Simulation summary

Ga3PAs2 in P3m1, -1.5% biaxial strain parallel to (0001) / GGA-PBE (remark: without LO-TO splitting) / highest Γ-point phonon frequency 346 cm-1